Simulation summary

* rocksalt magnesium oxide, Nb_Mg, charge +2, spin 1/2, about D4h symmetry, nucleus: Mg with 6 O at 2.05 to 2.15 Å, 3.04 Å from the atom with the most spin, mean of 4 alike: PBEsol on HSE06 geometries CQ(²⁵Mg) -1.55 MHz, spin density integrated over the atom's Voronoi cell 0.005 electrons
* wurtzite aluminum nitride in P6₃mc, No. 186, Mg_Al-Mg_Al complex, charge 0, spin 1, about Cs symmetry, nucleus: Mg with 4 N at 1.97 to 2.29 Å, part of the defect, 2.02 Å from the atom with the most spin: HSE06 CQ(²⁵Mg) 23.0 MHz, ηQ 0.44, spin density integrated over the atom's Voronoi cell 0.029 electrons, integrated s spin density inside the atomic PAW sphere -0.005 electrons, p-orbital spin population in the atom's PAW sphere 0.007 electrons, atomic d spin population ρd (PAW sphere) 0.006 electrons
* alpha-Al2O3 in R-3c, Mg on Al's site next to Mg on Al's site, charge +1, spin 3/2, about C1 symmetry, nucleus: Mg with 6 O at 1.90 to 2.28 Å, part of the defect, 2.01 Å from the atom with the most spin: HSE06 (remark: the ground state is unsure) CQ(²⁵Mg) -8.19 MHz, ηQ 0.31, spin density integrated over the atom's Voronoi cell 0.003 electrons, integrated s spin density inside the atomic PAW sphere -0.002 electrons, p-orbital spin population in the atom's PAW sphere -0.001 electrons, atomic d spin population ρd (PAW sphere) 0.001 electrons